We ran MACE-MPA-0 (machine-learned potential) on AlRu2Nb in #123 and found that its lowest ω_opt(Γ) (< 0 if imaginary) is 151.8 cm⁻¹.
We ran MACE-MPA-0+D3(BJ) (machine-learned potential) on ZrMgSe2 in #194 and found that its lowest ω_opt(Γ) (< 0 if imaginary) is 66.19 cm⁻¹.